First-principles data

compound, symmetry, case, method, result
CdHgMgTe₃, "Cm, no. 8", -, DFT-PBEsol, vt (polycrystal) 1.492 km/s; Debye temperature derived from elastic moduli 154.2 K
Al₄GePt, "P4/mmm, no. 123", -, PET-OMat-S (machine-learned potential), E_f -0.46 eV per atom
SrGa₂ (strontium digallide), "I4₁/amd, no. 141", -, DFT (LDA), average volume per atom 23.7 Å³/atom
Al₃Ge₂PdSr₃, "P6̄2m, no. 189", lattice fixed to that of Ca₃PdAl₃Ge₂, DFT-r2SCAN, average distance from each atom to its closest neighbor 2.803 Å; mean Sr-site bond distance (CN = 15) 3.294 Å